With PET-OMat-S (machine-learned potential), we obtain for a neutral Fe antisite on the Al site (Fe_Al) (14-fold site) in tetragonal NdFe4Al8 (space group I4/mmm, no. 139) (26-site supercell, all Δμ = 0 relative to the elemental phases) a defect formation energy of 0.7 eV. Calculations on a neutral As vacancy (V_As) in rhombohedral Ca2Rh3As (space group R-3m, no. 166) (24-site supercell, all Δμ = 0 relative to the elemental phases) with optB88-vdW (remark: doubtful: it includes the strain energy of another functional's geometry) yield a defect formation energy of 3.3 eV. Calculations on a neutral Ga vacancy (V_Ga) in tetragonal TiRhPdGa (space group I-4m2, no. 119) (32-site supercell, all Δμ = 0 relative to the elemental phases) with AM05 (remark: doubtful: it includes the strain energy of another functional's geometry) yield a defect formation energy of 2.6 eV. With r²SCAN, we obtain for a neutral O vacancy (V_O) (next to 2 Ti) in orthorhombic SrMg2Ti2O7 (space group Imm2, no. 44) (24-site supercell, all Δμ = 0 relative to the elemental phases) a defect formation energy of 6.4 eV.